Computed values

Compound, Symmetry, Case, Method, Remark, Result
Ta4WTiC6, "C2/m, No. 12", -, PBE, -, lattice constant a 5.436 Å; lattice constant b 9.415 Å; lattice constant c 5.437 Å; density 13.01 g/cm³; mean distance to the nearest neighbour 2.206 Å; β of the conventional cell 109.5 °
HgSe, -, "(110) thin film, ca. 9 Å thick, outermost selenium exchanged for tellurium", PBEsol, -, mean distance to the nearest neighbour 2.637 Å; height between the outermost atoms 7.429 Å; distance from a replaced site to the nearest atom of the rest of the film 2.741 Å
Ti2CoCu(010), "P21/m, No. 11", 9.0-Å-thick slab, r2SCAN, doubtful: it includes the strain energy of another functional's geometry, surface energy 2.20 J/m2
Hf2Nb4B4C, "C2, No. 5", -, PET-OMat-S (machine-learned potential), -, energy of formation -0.58 eV/atom
Cs2HF(11-20), "R-3m, No. 166", 4.3-Å-thick slab, PBEsol, -, surface energy 0.18 J/m2
CdBiS2Br(100), "C2/m, No. 12", 6.6-Å-thick slab, r2SCAN, -, electron affinity 4.09 eV
Ga3AsSb2(11-20), "P3m1, No. 156", 4.2-Å-thick slab, PBEsol, -, ionization energy 4.99 eV
ordered Sn0.5Ge0.5C, "Cm, No. 8", -, PET-OMAD-S+D3(BJ) (machine-learned potential), -, energy of formation 0.54 eV/atom